Simulation summary

* CdTe (cadmium(II) telluride), N interstitial migration, charge state 0, unpaired electrons: 1: r2SCAN (remark: The search reached its limit of time before it had tried every likely hop, so a lower path is likelier than usual; this method missed its lab check) migration energy Em for 3D transport 0.88 eV
* Si2N2O (Cmc21), Ti migration by the interstitial mechanism, orthorhombic, charge +2, unpaired electrons: 2: HSE06 barrier to migration in the [0 0 1] direction 0.87 eV
* β-trisilicon tetranitride, O–vacancy pair moving on the N sublattice, charge state +2: r2SCAN (remark: At the highest saddle the closed shell isn't the lowest electronic state; this method missed its lab check) ΔEm ([0 0 1] direction) 5.01 eV
* Al2O3, Co migration by the interstitial mechanism, corundum, charge +3: RPA+ on r2SCAN's orbitals (remark: At the highest saddle the closed shell isn't the lowest electronic state; If the spin changes on the way, to 4 unpaired electrons, the barrier in r2SCAN in the smaller cell could be as low as 4.15 eV; If the spin changes on the way, to 2 unpaired electrons, the barrier in r2SCAN could be as low as 3.87 eV; If the spin changes on the way, to 2 unpaired electrons, the barrier in HSE06 could be as low as 3.60 eV; this method missed its lab check) ΔEm ([0 0 1] direction) 4.31 eV
* GaP, Sn migration by the interstitial mechanism, zinc-blende, charge 0: HSE06 migration energy Em for 3D transport 1.09 eV
* tetragonal tin(II) oxide, Ge interstitial migration, charge state +2: r2SCAN migration energy in the (0 0 1) plane 0.65 eV, upper bound on the 3D migration barrier 1.37 eV
* ZnO, Ar migration by the interstitial mechanism, wurtzite, charge 0: HSE06 (remark: this method missed its lab check) diffusion barrier in the (0 0 1) plane 0.65 eV
* Si (elemental silicon), Zn interstitial migration, charge state 0: CCSD(T) embedded in RPA+ (remark: HSE06's gap at that k-point is only 0.18 eV in one structure, and the RPA is unsure at small gaps; The program warned of excitonic_instability and gap_may_close; The program warned of embedding_orbital_count_uncertain, excitonic_instability and gap_may_close) migration energy Em for 3D transport 0.96 eV
* BN, Mo migration by the interstitial mechanism, hexagonal, charge +2, unpaired electrons: 2: RPA+ on HSE06's orbitals (remark: this method missed its lab check) diffusion barrier in the (0 0 1) plane 1.59 eV
* AlN (aluminium nitride), Sn interstitial migration, charge state +4: HSE06 (remark: r2SCAN's barrier changed by -0.40 eV from the smaller supercell to the larger, so it may not be converged in the cell's size; In r2SCAN a form with the displaced host atom further from the guest, or the host further rearranged, lies up to 0.5 eV below the lowest compact form) migration energy in the (0 0 1) plane 2.66 eV
* β-gallium sesquioxide, Ge–vacancy pair moving on the Ga sublattice, charge state -2: RPA+ on r2SCAN's orbitals (remark: this method missed its lab check) ΔEm ([0 1 0] direction) 2.90 eV
* zinc-blende ZnS, Ca interstitial migration, charge state +2: RPA+ on HSE06's orbitals (remark: this method missed its lab check) migration energy Em for 3D transport 0.82 eV
* BAs, F migration by the interstitial mechanism, zinc-blende, charge -1: RPA+ on HSE06's orbitals (remark: this method missed its lab check) migration energy Em for 3D transport 0.92 eV
* Cs2UO4 (I4/mmm), O migration by the vacancy mechanism, charge: -2, path: the easiest: HSE06 on a learned potential's paths activation barrier for hopping 0.66 eV
* zircon-type hafnium(IV) silicate, Cl interstitial migration, charge state -1: HSE06 (remark: In r2SCAN a form with the displaced host atom further from the guest, or the host further rearranged, lies up to 0.6 eV below the lowest compact form) barrier to migration in the [0 0 1] direction 0.10 eV
* bulk 2H-moly disulfide, Ti interstitial migration, charge state +2, unpaired electrons: 2: HSE06 (remark: r2SCAN's barrier changed by -0.16 eV from the smaller supercell to the larger, so it may not be converged in the cell's size) migration energy in the (0 0 1) plane 1.07 eV
* SnO2, V migration by the interstitial mechanism, rutile, charge +3, unpaired electrons: 2: r2SCAN (remark: this method missed its lab check) ΔEm ([0 0 1] direction) 0.77 eV
* InP (indium monophosphide), Mg–vacancy pair moving on the In sublattice, charge state -4: HSE06 (remark: The guest and the vacancy have formal charges of one sign, so they may repel, and be kept together only by the definition; In r2SCAN a form with the empty site further from the guest, or the host further rearranged, lies up to 0.2 eV below the lowest compact form; this method missed its lab check) migration energy Em for 3D transport 1.70 eV
* Au (Fm-3m), H migration by the interstitial mechanism, fcc: r2SCAN migration barrier for 3D percolation 0.18 eV
* monoclinic hafnium(IV) oxide, Co interstitial migration, charge state 0, unpaired electrons: 1: HSE06 migration energy in the (1 0 0) plane 2.19 eV
* Zn2SnO4 (P4122), Zn migration by the vacancy mechanism, charge: 2, path: the easiest: r2SCAN on a learned potential's paths activation barrier for hopping 0.27 eV
* rutile germanium(IV) oxide, O vacancy hopping, charge state +2: HSE06 (remark: not checked against measurements) migration energy for a single jump over the second-shortest distance (2.68 Å) 1.72 eV
* W (wolfram), Cu–vacancy pair moving on the W sublattice: r2SCAN migration barrier for 3D percolation 1.94 eV, energy of the highest saddle point for an impurity jump 0.57 eV, Arrhenius activation energy for diffusion 5.36 eV, single-vacancy formation energy 3.67 eV, impurity-vacancy binding energy (positive for attraction) 0.25 eV
* bixbyite yttrium sesquioxide, Cl interstitial migration, charge state -1: HSE06 migration barrier for 3D percolation 1.94 eV